DFT results

At the r²SCAN level, BaAl2Sn2(100) surface in I4/mmm (7.0 Å thin film) (remark: doubtful: it includes the strain energy of another functional's geometry) shows a surface energy of 0.54 J/m².
At the HSE06 level, SrH2PbO2Br2(010) surface in Cm (6.0 Å thin film) shows a surface energy of 0.41 J/m².
According to LDA, the (101) face of PdS (palladium sulfide) in P42/mmc (6.0 Å thin film) (remark: doubtful: it includes the strain energy of another functional's geometry) has a surface energy of 0.76 J/m².
According to LDA, CaIrCoSi2(100) surface in I-4m2 (7.9 Å thin film) (remark: doubtful: it includes the strain energy of another functional's geometry) has a surface energy of 2.08 J/m².
According to SevenNet-0 (machine-learned potential), BaMg2P2O8(10-11) surface in P-3 (4.0 Å thin film) has a surface energy of 0.48 J/m².
At the HSE06 level, the (010) surface of Lu2Pt in Pnma (9.2 Å film) (remark: doubtful: it includes the strain energy of another functional's geometry) shows a surface energy of 1.17 J/m².
According to PBEsol, the (110) face of ZnO (zinc oxide) in I4/m (5.8 Å thin film) has a surface energy of 0.52 J/m².
According to WC, Mg2Pd3Zn(110) surface in P4/mmm (8.4 Å thin film) (remark: doubtful: it includes the strain energy of another functional's geometry) has a surface energy of 1.44 J/m².